DFT results

monoclinic MgBeSe2 in Cm, No. 8 | GGA-PBEsol (remark: doubtful) | hole mass (harmonic mean over directions): 0.465 m_e
triclinic Cd4ZnHgSe6 in P1, No. 1 | GAM (remark: doubtful: the gap is so narrow that the bands may be inverted) | hole mass (harmonic mean over directions): 0.101 m_e
rhombohedral Ba3P2Se8 in R-3m, No. 166 | HLE16 | hole mass (harmonic mean over directions): 1.560 m_e
orthorhombic MgHgZnSe3 in Pmm2, No. 25 | r²SCAN | hole mass (harmonic mean over directions): 0.320 m_e
Zn3Si2GeP6 in C2 | GGA-PBEsol | hole mass (harmonic mean over directions): 0.237 m_e | shear modulus (Hill average): 52.59 GPa | Young's modulus (Hill average): 132.0 GPa | highest zone-centre vibration of the computed cell: 487.3 cm⁻¹ | energy of mixing from ZnGeP2 and ZnSiP2 in the P-4m2 structure: -0.478 meV/atom | Poisson's ratio (Hill average): 0.255
Cd2YSbO6 in R3 | GGA-PBEsol | hole mass (harmonic mean over directions): 2.816 m_e | shear modulus (Hill average): 65.14 GPa | Young's modulus (Hill average): 171.4 GPa | elastic constant C11: 270.9 GPa | elastic constant C12: 135.6 GPa
Cs2AuH5 in I4mm | r²SCAN | hole mass (harmonic mean over directions): 1.496 m_e
RbMgCuSe2 in Cmme | MS-B86bl (remark: doubtful) | hole mass (harmonic mean over directions): 1.355 m_e
ScClIBr in C2 | vdW-DF3-opt1 | hole mass (harmonic mean over directions): 0.967 m_e | highest zone-centre vibration of the computed cell: 312.9 cm⁻¹
monoclinic Ba4SnSiSe8 in Pm, No. 6 | r2SCAN+rVV10 (remark: doubtful) | hole mass (harmonic mean over directions): 0.435 m_e
monoclinic Y2LuF3Br6 in C2/m, No. 12 | r2SCAN+D3(BJ) | hole mass (harmonic mean over directions): 1.794 m_e | highest zone-centre vibration of the computed cell: 515.0 cm⁻¹ | energy of mixing from YFBr2 and LuFBr2 in the Immm structure: 0.087 meV/atom
trigonal Sc2O2S in P-3m1, No. 164 | WC | hole mass (harmonic mean over directions): 0.687 m_e
LaAlF6 in Fm-3m | BEEF-vdW (remark: doubtful) | hole mass (harmonic mean over directions): 5.705 m_e
monoclinic GaAl2Te3 in C2/m, No. 12 | r2SCAN+D4 | hole mass (harmonic mean over directions): 0.455 m_e
CsRbCa2P2 in P4mm | TPSS | hole mass (harmonic mean over directions): 0.908 m_e
BaLuF5 in P4/mmm | HLE16 (remark: doubtful) | hole mass (harmonic mean over directions): 4.690 m_e
rhombohedral RbSe3Br in R3m, No. 160 | DFT-LDA (remark: doubtful) | hole mass (harmonic mean over directions): 2.386 m_e
trigonal MgH2CdO2Cl2 in P3m1, No. 156 | r²SCAN | hole mass (harmonic mean over directions): 1.252 m_e
ZnInGaTe2Se2 in C2 | N12 | hole mass (harmonic mean over directions): 0.197 m_e | shear modulus (Hill average): 18.74 GPa | Young's modulus (Hill average): 47.12 GPa | highest zone-centre vibration of the computed cell: 223.4 cm⁻¹ | energy of mixing from ZnIn2Te2Se2 and ZnGa2Te2Se2 in the C2 structure: 7.057 meV/atom | Poisson's ratio (Hill average): 0.257
tetragonal ordered Cd0.6Zn0.4Te in I-4m2, No. 119 | GGA-PBEsol | hole mass (harmonic mean over directions): 0.153 m_e | shear modulus (Hill average): 16.95 GPa | Young's modulus (Hill average): 45.17 GPa | elastic constant C11: 71.61 GPa | elastic constant C12: 24.38 GPa
tetragonal Y2ScInN4 in P4mm, No. 99 | r²SCAN | hole mass (harmonic mean over directions): 0.402 m_e
rhombohedral ScSbCr2O6 in R3, No. 146 | r²SCAN (remark: not the ground state; doubtful) | hole mass (harmonic mean over directions): 4.157 m_e
CdHgZn4S6 in P3m1 | GGA-PBEsol | hole mass (harmonic mean over directions): 0.456 m_e | shear modulus (Hill average): 25.70 GPa | Young's modulus (Hill average): 68.70 GPa | elastic constant C11: 101.7 GPa | elastic constant C12: 52.48 GPa
orthorhombic InAlPSb in P2221, No. 17 | DFT-LDA | hole mass (harmonic mean over directions): 0.126 m_e | shear modulus (Hill average): 31.36 GPa | Young's modulus (Hill average): 80.84 GPa | Poisson's ratio (Hill average): 0.289 | Vickers hardness (empirical estimate): 4.735 GPa